Computed values

C$_{22}$H$_{42}$N$_4$NiO$_6$ (P-1)
functional: hybrid DFT (HSE06)
calculated minimum direct band gap: 5.11 eV

Cu1 Na5 O2 Te1 (P4/mmm)
functional: DFT (r2SCAN)
conduction-band effective mass: 1.00 m_0

C$_{14}$H$_9$Cl$_2$NO$_5$ (P-1)
functional: r²SCAN+rVV10
effective electron mass at 16° to the a direction: 19 m_0
effective electron mass at 10° to the [10−1] direction: 46 m_0

Na$_2$NdDyS$_4$ (sodium neodymium dysprosium sulfide) (P2/m)
functional: DFT (r2SCAN)
DOS effective mass m$_d$* of the conduction band: 0.91 m_0
conduction-band effective DOS at 300 K: 2.2e+19 cm⁻³
spacing of the two lowest CBs: 0.05 eV
effective mass of a hole (m*$_h$): 1.3 m_0
m*$_{DOS}$,h: 2.8 m_0
N$_v$ at 300 K: 1.2e+20 cm⁻³